When a MgCr₄Pd₅Pt₂(001) slab (P4/mmm) is calculated with RPBE, the adsorption energy of O by RPBE is 0.44 eV, the adsorption energy of CO by RPBE is -1.08 eV and the adsorption energy of O less that of CO by RPBE is 1.52 eV. We ran r²SCAN on DyOF (F4̄3m) and found that its energy of formation is -4.21 eV/atom. When Li₄SrSb₂ (R3̄m) is calculated with HSE06+D3, the theoretical band gap is 1.06 eV. When AgCuAl₂Te₄ (I4̄) is calculated with r²SCAN, the bulk modulus is 52 GPa. When Sc₃Ti₃N₅ (C2/m) is calculated with r²SCAN, the shear modulus is 137 GPa and the Young's modulus is 337 GPa. We ran r2SCAN+D4 on GeSe (Pnnm) and found that its net moment is 0.00 μB/atom. We ran HSEsol on PbMg3Cd4Zn8Se16 (P-4m2) and found that its theoretical band gap is 1.03 eV. When Pt3Au (P4/mmm) is calculated with r²SCAN, the volume is 15.8 Å³/atom. We ran r²SCAN on a neutral aluminum vacancy in ordered AlSe₀.₅S₀.₅ (R3m) (Al-rich) and found that its defect formation energy is 2.82 eV. When Ga₄Nb₃O₁₄ (P1̄) is calculated with r²SCAN, the shear modulus is 72 GPa and the Young's modulus is 187 GPa. When LaRu₂Si₂ (I4/mmm) is calculated with r²SCAN, the root-mean-square Fermi velocity is 5.73 10⁵ m/s, the plasma frequency along a is 3.37 eV, the plasma frequency along b is 3.37 eV and the plasma frequency along c is 5.50 eV. When Cs₂PbC₁₄Bi₆ (Pm) is calculated with r2SCAN+rVV10, the mean surface energy of the equilibrium shape is 0.43 J/m², the share of the equilibrium shape on its main form of face is 73 %, the flatness of the equilibrium shape is 6.68, the elongation of the equilibrium shape is 1.04, the sphericity of the equilibrium shape is 0.55 and the formation energy of a 5 nm particle is 0.078 eV per atom.